DFT results

| compound | case | method | remark | quadrupole coupling C_Q of ¹⁷O [MHz] | field-gradient asymmetry η |
|---|---|---|---|---|---|
| In-Ga-Zn oxide (amorphous, 4:2:3 metal atomic ratio) | O atom (bonded to 1 In and 2 Zn; to 2 In and 2 Zn without the defect; 2.51 Å from the defect) at an O vacancy holding one H (charge -1; as H on metal; the missing O was bonded to 1 In, 1 Ga and 1 Zn; nearest metals Zn at 1.8 Å, In at 1.8 Å, In at 2.8 Å, In at 2.9 Å and Ga at 3.1 Å) | r²SCAN | such values missed their lab check; a learned potential made the glass; metals trap two of the electrons, and in HSE06 such forms are almost never as stable as charge +1 | -3.26 | 0.82 |
| In-Ga-Zn oxide (amorphous, 1:2:1 metal atomic ratio) | O atom (bonded to 3 In and 1 Zn; 3.06 Å from the defect) at interstitial H (charge +1; as a hydroxyl; nearest metals Ga at 2.4 Å, In at 2.6 Å, In at 2.7 Å, In at 2.9 Å and In at 3.0 Å) | r²SCAN | such values missed their lab check; a learned potential made the glass | -3.14 | 0.17 |